Computed values

* BaReH9 (barium nonahydridorhenate) (Cmcm, orthorhombic): r2SCAN meta-GGA mean Bader charge on barium atoms 1.60 e, mean Bader charge on rhenium atoms 1.25 e, mean Bader charge on hydrogen atoms -0.32 e
* Y5RuPt2 (Pbam): r2SCAN meta-GGA mean Bader charge on yttrium atoms 1.51 e, mean Bader charge on ruthenium atoms -2.72 e, mean Bader charge on platinum atoms -2.42 e
* Ta2Se3 (C2/m, monoclinic): r2SCAN meta-GGA mean Bader charge on tantalum atoms 1.37 e, mean Bader charge on selenium atoms -0.92 e
* FeNi2Pt9 (P4/mmm, tetragonal): r2SCAN meta-GGA mean Bader charge on iron atoms 1.06 e, mean Bader charge on nickel atoms 0.54 e, mean Bader charge on platinum atoms -0.24 e
* Ba6RhPdAu (P-31c, trigonal): r2SCAN meta-GGA mean Bader charge on barium atoms 0.88 e, mean Bader charge on rhodium atoms -1.91 e, mean Bader charge on palladium atoms -1.63 e, mean Bader charge on gold atoms -1.58 e
* La6AuZn2 (Fmmm, orthorhombic): r2SCAN meta-GGA mean Bader charge on lanthanum atoms 0.73 e, mean Bader charge on gold atoms -1.83 e, mean Bader charge on zinc atoms -1.27 e
* C20H28Br2N8 (P-1, triclinic): r2SCAN+rVV10 mean Bader charge on carbon atoms 0.14 e, mean Bader charge on hydrogen atoms 0.04 e, mean Bader charge on nitrogen atoms -0.43 e, mean Bader charge on bromine atoms -0.19 e
* Ac2MgGeO6 (P4/mmm, tetragonal): r2SCAN meta-GGA mean Bader charge on magnesium atoms 1.75 e, mean Bader charge on actinium atoms 2.28 e, mean Bader charge on germanium atoms 2.51 e, mean Bader charge on oxygen atoms -1.47 e
* Y6ZnSe4 (Cmcm, orthorhombic): r2SCAN+rVV10 mean Bader charge on yttrium atoms 1.50 e, mean Bader charge on zinc atoms -2.31 e, mean Bader charge on selenium atoms -1.67 e
* Au6SnSb (I4/mmm): r2SCAN meta-GGA mean Bader charge on gold atoms -0.25 e, mean Bader charge on tin atoms 0.88 e, mean Bader charge on antimony atoms 0.62 e
* Ca3P6O6N8 (P-3, trigonal): r2SCAN meta-GGA mean Bader charge on calcium atoms 1.69 e, mean Bader charge on phosphorus atoms 3.71 e, mean Bader charge on oxygen atoms -1.58 e, mean Bader charge on nitrogen atoms -2.23 e
* DyRu2Si2 (I4/mmm, tetragonal): r2SCAN meta-GGA mean Bader charge on dysprosium atoms 1.71 e, mean Bader charge on ruthenium atoms -1.13 e, mean Bader charge on silicon atoms 0.27 e
* C5H3ClCuN2O2 (Pbcm, orthorhombic): r2SCAN+rVV10 mean Bader charge on copper atoms 1.18 e, mean Bader charge on carbon atoms 0.83 e, mean Bader charge on oxygen atoms -1.21 e, mean Bader charge on nitrogen atoms -1.32 e, mean Bader charge on hydrogen atoms 0.15 e, mean Bader charge on chlorine atoms -0.73 e
* Sc2PdAl6 (P-3m1, trigonal): r2SCAN meta-GGA mean Bader charge on scandium atoms 1.45 e, mean Bader charge on palladium atoms -3.03 e, mean Bader charge on aluminum atoms 0.02 e
* SrAgGe2O6 (C2/c, monoclinic): r2SCAN meta-GGA mean Bader charge on silver atoms 1.01 e, mean Bader charge on strontium atoms 1.65 e, mean Bader charge on germanium atoms 2.47 e, mean Bader charge on oxygen atoms -1.27 e
* CrFe2Rh2 (C2/c, monoclinic): r2SCAN meta-GGA mean Bader charge on chromium atoms 0.80 e, mean Bader charge on iron atoms 0.35 e, mean Bader charge on rhodium atoms -0.76 e